{"compound": "Sr2FeSnO6", "space_group": "P4/mmm", "method": "r2SCAN+U", "CIELAB lightness L*": 42, "CIELAB a*": 4, "CIE 1976 b* coordinate": -11, "metric chroma C*ab": 11}
{"compound": "orthorhombic La2Ag4Al5", "space_group": "Fmmm", "method": "r2SCAN", "CIELAB lightness L*": 81, "CIELAB a*": -1, "CIE 1976 b* coordinate": 3, "metric chroma C*ab": 3}
{"compound": "hexagonal Zr3Ni2PdZn3", "space_group": "P-62m", "method": "r2SCAN", "CIELAB lightness L*": 80, "CIELAB a*": -1, "CIE 1976 b* coordinate": 2, "metric chroma C*ab": 2}
{"compound": "tetragonal Pt5Zn4In", "space_group": "P4/mmm", "method": "r2SCAN", "CIELAB lightness L*": 78, "CIELAB a*": 1, "CIE 1976 b* coordinate": 9, "metric chroma C*ab": 9}
{"compound": "tetragonal La2Mg2Rh4B", "space_group": "I4/mmm", "method": "r2SCAN", "CIELAB lightness L*": 77, "CIELAB a*": -1, "CIE 1976 b* coordinate": 8, "metric chroma C*ab": 8}
{"compound": "orthorhombic Ti4SiC2", "space_group": "Cmcm", "method": "r2SCAN", "CIELAB lightness L*": 74, "CIELAB a*": -1, "CIE 1976 b* coordinate": -2, "metric chroma C*ab": 2}
{"compound": "TaPtCu", "space_group": "Imm2", "method": "r2SCAN", "CIELAB lightness L*": 75, "CIELAB a*": 3, "CIE 1976 b* coordinate": 0.00, "metric chroma C*ab": 3}
{"compound": "monoclinic ordered CaTa0.5Nb0.5N2", "space_group": "P2/m", "method": "r2SCAN", "CIELAB lightness L*": 58, "CIELAB a*": -13, "CIE 1976 b* coordinate": -7, "metric chroma C*ab": 14}
{"compound": "MgCoRhAl", "space_group": "F-43m", "method": "r2SCAN", "CIELAB lightness L*": 84, "CIELAB a*": -3, "CIE 1976 b* coordinate": 10, "metric chroma C*ab": 10}
{"compound": "orthorhombic Mg2Pd3Au3", "space_group": "Pmmm", "method": "r2SCAN", "CIELAB lightness L*": 83, "CIELAB a*": 0.00, "CIE 1976 b* coordinate": 3, "metric chroma C*ab": 3}
{"compound": "rhombohedral La2MgAl3", "space_group": "R-3m", "method": "r2SCAN", "CIELAB lightness L*": 84, "CIELAB a*": -3, "CIE 1976 b* coordinate": 1, "metric chroma C*ab": 3}
{"compound": "tetragonal Mg4HfAu5", "space_group": "P4/mmm", "method": "r2SCAN", "CIELAB lightness L*": 90, "CIELAB a*": -1, "CIE 1976 b* coordinate": 4, "metric chroma C*ab": 4}
{"compound": "rhombohedral Pd3Te4", "space_group": "R-3m", "method": "r2SCAN+rVV10", "CIELAB lightness L*": 88, "CIELAB a*": 0.00, "CIE 1976 b* coordinate": 5, "metric chroma C*ab": 5}
{"compound": "orthorhombic Ba4ZnSi3", "space_group": "Pmm2", "method": "r2SCAN", "CIELAB lightness L*": 68, "CIELAB a*": 2, "CIE 1976 b* coordinate": -3, "metric chroma C*ab": 4}
{"compound": "Nb4AuGeC2", "space_group": "P-6m2", "method": "r2SCAN", "CIELAB lightness L*": 76, "CIELAB a*": 5, "CIE 1976 b* coordinate": 1, "metric chroma C*ab": 5}
{"compound": "TlAgHgF6", "space_group": "P42nm", "method": "r2SCAN", "CIELAB lightness L*": 35, "CIELAB a*": 4, "CIE 1976 b* coordinate": 0.00, "metric chroma C*ab": 4}
{"compound": "cubic MgTiNiRh", "space_group": "F-43m", "method": "r2SCAN", "CIELAB lightness L*": 75, "CIELAB a*": 1, "CIE 1976 b* coordinate": -2, "metric chroma C*ab": 2}
{"compound": "tetragonal Zr5AuIn4", "space_group": "P4/mmm", "method": "r2SCAN", "CIELAB lightness L*": 74, "CIELAB a*": 1, "CIE 1976 b* coordinate": 2, "metric chroma C*ab": 2}
{"compound": "cubic LaCu", "space_group": "Pm-3m", "method": "r2SCAN", "CIELAB lightness L*": 77, "CIELAB a*": -2, "CIE 1976 b* coordinate": -1, "metric chroma C*ab": 3}
{"compound": "La2Pd3GaAs4", "space_group": "P-4m2", "method": "r2SCAN", "CIELAB lightness L*": 76, "CIELAB a*": -2, "CIE 1976 b* coordinate": 2, "metric chroma C*ab": 3}
{"compound": "Ag5Al3", "space_group": "Pmm2", "method": "r2SCAN", "CIELAB lightness L*": 90, "CIELAB a*": 1, "CIE 1976 b* coordinate": 4, "metric chroma C*ab": 4}
{"compound": "orthorhombic YAu2Si", "space_group": "Cmcm", "method": "r2SCAN", "CIELAB lightness L*": 77, "CIELAB a*": -2, "CIE 1976 b* coordinate": -1, "metric chroma C*ab": 3}
{"compound": "orthorhombic YSc2Se4", "space_group": "Cmcm", "method": "r2SCAN", "CIELAB lightness L*": 53, "CIELAB a*": 0.00, "CIE 1976 b* coordinate": -13, "metric chroma C*ab": 13}
{"compound": "tetragonal Ba2RhN2", "space_group": "I4/mmm", "method": "r2SCAN", "CIELAB lightness L*": 63, "CIELAB a*": -2, "CIE 1976 b* coordinate": -2, "metric chroma C*ab": 3}